| formula | symmetry | system | method | a [Å] | unit-cell edge length b [Å] | length of lattice vector c [Å] | ⟨d⟩ from the doped site to its 4 NNs [Å] | volume change per atom [%] |
|---|---|---|---|---|---|---|---|---|
| TiSi4C5 | Cm | phosphorus substituting for carbon (site 3 of 5), doped with 6.67% phosphorus | r2SCAN meta-GGA | 10.56 | 3.155 | 7.814 | 2.200 | 3.853 |